Simulation summary

| formula | method | remark | Q ∥ [1-10] (incl. any defect formation) [eV] | Q ∥ [33-2] (incl. any defect formation) [eV] | activation energy difference relative to bulk diffusion, along the easiest direction [eV] | Q<sub>gb</sub>,min − Q<sub>bulk</sub> + E<sub>seg</sub> [eV] |
|---|---|---|---|---|---|---|
| H diffusion along the Σ11 (113)[1-10] symmetric tilt grain boundary in fcc Cu | PBEsol | the same calculation in r2SCAN missed its lab check | 0.34 | 0.38 | -0.06 | -0.17 |